DFT results

formula; case; theory; remark; IIR per cell (E ⊥ surface) [km/mol]
α-cristobalite SiO2(101) with 4.9 single silanols per nm²; band of the torsion of OH bonded to Hf (one mode per cell) at the reacting site before the step O-Hf(C5H5)(NMe2)(OH)* + H2O → O-Hf(C5H5)(OH)2* + HNMe2 (earlier: HfCp(NMe2)3 binds at O-H and loses NMe2 as HNMe2, then H2O replaces the grafted group's NMe2 with OH, releasing HNMe2), 1.6 nm² cell; PBEsol; "not checked against measurements; less sure, as it couples to atoms that were held"; 15